Simulation summary

Compound & Symmetry & Method & Result \\
\hline
NiFeCrO4 & P4122 & r2SCAN+U shifted to the HSE06 gap & direct optical absorption onset E_onset at 1 μm⁻¹ 3.31 eV; calculated absorption onset relative to the band gap 0.05 eV; direct optical absorption onset E_onset at 10 μm⁻¹ 3.49 eV; linear absorption coefficient (direct transitions, 589 nm) 0.00 per μm; ideal PCE at 0.5 μm absorber thickness (direct transitions only) 2.2 % \\
La3Pt2Au4 & C2/m & r2SCAN & ε_2 at 3 eV excluding the intraband (Drude) term 13; ε_2 at 5 eV excluding the intraband (Drude) term 8.0 \\
Ca3Pt3In & Cmcm & r2SCAN & real part of the dielectric function at 633 nm -3.3; absorptive part ε_2 of the complex permittivity for 633 nm light 10 \\
ordered HfIn0.5Al0.5 & P4/mmm & r2SCAN & first-neighbor distance r(Hf–Hf) 3.04 Å; shortest In–Al bond length 3.04 Å \\